| Formula | Symmetry | Functional | Bulk modulus [GPa] |
|---|---|---|---|
| CaLiYIn | F-43m | HSE06 | 40 |
| YZn3Ni2 | Cmmm | HSE06 | 105 |
| TiNb3C2N2 | I4/mmm | PET-MAD-S 1.6 (machine-learned potential) | 261 |
| Mg2SiGeP3Bi | P1 | PET-OMat-S (machine-learned potential) | 54 |